First-principles data

At the HSE06 level, the (0001) surface of trigonal Te (P3121) (film thickness 6.0 Å) shows a computed lowest direct bandgap of 1.247 eV. Experiment gives bulk Te (P3121) a band gap of 0.32 eV (298 K).

According to MS2, a neutral Hg vacancy in HgZnSSe (R3m) (28-atom cell, from the pure elements) (remark: doubtful: it includes the strain energy of another functional's geometry) has a formation energy of 1.18 eV.